Q: What does r2SCAN on HSE06 geometries give for H at an interstitial site in rutile (TiO2) (charge 0, spin 1/2, about C1 symmetry, nucleus: Ti with 6 O at 1.88 to 2.02 Å, 2.83 Å from the atom with the most spin) (remark: not checked against measurements)?
A: The ⁴⁷Ti QCC is 23.9 MHz.